r²SCAN gives Al4Fe3Ni (P2/m) an avg. Bader vol. (Ni) of 18.0 Å3, an avg. Bader vol. (Fe) of 17.6 Å3 and an avg. Bader vol. (Al) of 6.9 Å3.

r²SCAN predicts that MnNb2Si3 (P63/mmc) has an ε_2^inter(3 eV) of 24 and an ε_2^inter(5 eV) of 13.

r²SCAN predicts that Ca2Ni3Sn (R-3m) has an unscreened plasma energy of the conduction electrons of 4.08 eV, a minimum unscreened plasma energy over polarizations of 3.32 eV, a first (lowest) plasmon energy of 13.04 eV, a localised surface plasmon Q factor (−ε_1/ε_2) for 633 nm light of 0.62, a fraction of incident sunlight absorbed by an opaque specimen of 37 % and a visible transmittance T_vis at a film thickness of 10 nm of 42 %.

r2SCAN+rVV10 gives Ba2LiNpS6 (C2/m) a magnitude of m_s(Np) with SOC of 1.41 μ_B and a magnitude of m_s(S) with SOC of 0.12 μ_B.